Calculated properties

1. KCd4As3 in R-3m, S substituting for As (8-fold site), 1 in 12: DFT (PBEsol) energy of substitution -0.29 eV
2. BBaSe4Y in P21/m, monoclinic, I_Se (site 1 of 3), 1 in 16: mBEEF (remark: doubtful: it includes the strain energy of another functional's geometry) energy of substitution 0.99 eV
3. Au3BiPd12 in P4/mmm, tetragonal, Ag_Pd (site 3 of 5), 1 in 24: DFT (PBEsol) energy of substitution -0.08 eV
4. LaNiSb in P63/mmc, hexagonal, Pb_Sb, 1 in 8: hybrid DFT (HSE06) energy of substitution 1.65 eV
5. CNb6P2 in C2/m, monoclinic, vanadium incorporated on the Nb sublattice (14-fold site), 1 in 18: DFT (PBEsol) energy of substitution 0.53 eV
6. Au5La in P6/mmm, hexagonal, Ta_La, 1 in 6: SOGGA (remark: doubtful: it includes the strain energy of another functional's geometry) energy of substitution 4.73 eV
7. NTaV in P3m1, trigonal, Nb_Ta, 1 in 9: DFT (r2SCAN) energy of substitution 0.03 eV
8. Ga3In3SSe5, Ge_Ga (next to 1 In, 2 S and 1 Se) in a sheet, 1 in 9: hybrid DFT (HSE06) (remark: doubtful: it includes the strain energy of another functional's geometry) energy of substitution 1.85 eV